the reaction RuO(PhEt)* → Ru(PhEt)* + O* on Ru(0001) (PhEt: ethylbenzene) was studied in r2SCAN+rVV10//rev-vdW-DF2 (remark: the same calculation in rev-vdW-DF2 missed its lab check), where its forward activation barrier from the adsorbed reactant equals 0.17 eV.